DFT results

We ran r²SCAN on Sc12Fe6Ga (space group Im-3) and found that its ω_p is 1.68 eV, its rms band velocity at the Fermi level is 1.51 ×10⁵ m/s, its product of electrical resistivity ρ and carrier mean free path λ is 28.6 ×10⁻¹⁶ Ω m² and its spin polarization of the current is 15 %.